Rb3Mg2MnCl9 (P-3m1, #164)
functional: r2SCAN+U+rVV10
CBM effective mass: 1.00 mₑ

Bi4(BO3)4(O2) (P-1)
functional: r2SCAN
CBM effective mass: 1.50 mₑ

Hg2AsCl2 (C2/m, #12)
functional: r2SCAN+rVV10
CBM effective mass: 0.31 mₑ

CaZnAsBr (R-3m, #166)
functional: r2SCAN+rVV10
CBM effective mass: 0.17 mₑ

Sr3La(CN2)2F5 (Cm)
functional: r2SCAN
CBM effective mass: 6.80 mₑ

KSrVCl6 (P-31c, #163)
functional: r2SCAN+U+rVV10
CBM effective mass: 12.00 mₑ

Sn3GeSe4 (Pm)
functional: r2SCAN+rVV10
CBM effective mass: 0.29 mₑ

Na3VSiO4(BO3) (P2_1/m, #11)
functional: r2SCAN+U
CBM effective mass: 12.00 mₑ

NaErCl4 (P2/c, #13)
functional: r2SCAN+rVV10
CBM effective mass: 1.80 mₑ

ordered Cs0.6Na0.4Cl (Immm, #71)
functional: r2SCAN+rVV10
CBM effective mass: 0.46 mₑ

Na2NiPdF8 (Cmmm)
functional: r2SCAN+U
CBM effective mass: 7.80 mₑ

CaPbGa4O8 (Imm2, #44)
functional: r2SCAN
CBM effective mass: 1.30 mₑ

Cs2NpO2Cl4 (I4/mmm)
functional: r2SCAN+rVV10
CBM effective mass: 7.10 mₑ

Fr2PbBr2Cl2 (I4/mmm)
functional: r2SCAN+rVV10
CBM effective mass: 0.41 mₑ

TlSrI3 (Cmcm, #63)
functional: r2SCAN+rVV10
CBM effective mass: 0.56 mₑ

NaBaIrH6 (F-43m)
functional: r2SCAN
CBM effective mass: 0.66 mₑ

Rb2Mg3GeAs4 (C222, #21)
functional: r2SCAN+rVV10
CBM effective mass: 0.44 mₑ

apatite-type Sr5V3O12Br
functional: r2SCAN
CBM effective mass: 14.00 mₑ

ordered Sr0.75Ca0.25VO3 (P2/m, #10)
functional: r2SCAN+U
CBM effective mass: 0.73 mₑ

C6H20N6O8Pt (P-1, #2)
functional: r2SCAN+rVV10
CBM effective mass: 9.80 mₑ

AgGaP2Se6 (P-31c, #163)
functional: r2SCAN+rVV10
CBM effective mass: 0.24 mₑ

CrPaSe4 (C2/c)
functional: r2SCAN
CBM effective mass: 1.70 mₑ

hexagonal InGaO3 (P63/mmc)
functional: r2SCAN
CBM effective mass: 0.23 mₑ

lithium calcium silicate (I-42m, #121)
functional: r2SCAN
CBM effective mass: 0.52 mₑ